Calculated properties

scandium monoantimonide in F4̄3m, No. 216
functional: HSE06, on the structure from r²SCAN+rVV10
high-frequency dielectric constant (HSE06): 7.73